DFT results

When Si dangling bond with two Si and one O back bonds near the Si(001)/SiO2 interface (1.2 Å into the Si from interface 1, total charge 0, reaction: Si• + H2O → Si-OH + H) is calculated with HISS (remark: one path at one site in one model; the released atom ends up bonded, not free; an end point may not be fully relaxed; the path dips below its start; not checked against measurements), the ΔE = E_final − E_initial is -0.68 eV.